Simulation summary

At the r2SCAN+rVV10 level, K2MgSiS4 (P4/nbm) shows a mass density of 2.32 g cm⁻³, a formation energy ΔEcp relative to the most competing phases of 66 meV/atom and a cohesion energy of 3.94 eV/atom.